Within rev-vdW-DF2, the reaction WH2(Cp)* → WH(Cp)* + H* on W(110) is found to have a W-H distance in the transition state (breaking bond) of 2.41 Å, a magnitude of the transition state's imaginary frequency (rigid slab) of 396 cm-1, a net Bader charge on the adsorbate in the transition state of -0.51 e and a zero-point correction to the forward barrier of -0.08 eV.